Calculated properties

Q: What does PBEsol ΔSCF on r2SCAN+rVV10 geometries give for a surface Ge atom (bonded to 3 Ge, and to Cl of the adsorbate; 0.5 Å below the adsorbate-free surface's top heavy atom) beside reacted SiCl4 (split into Cl3Si (on Ge) and Cl (on Ge)) on bare Ge(100), with buckled dimers (p(2×2)) (coverage 0.78 per nm²) (remark: its lab check passed, but had no case like this; a 3p hole stands in for the 3d one; other products may be lower)?
A: The EB(Ge 3d5/2) (adsorbate-free surface E_vac = 0, calibrated to one experimental line) is 34.26 eV and the ΔEB(Ge 3d5/2) relative to the substrate line is 0.44 eV.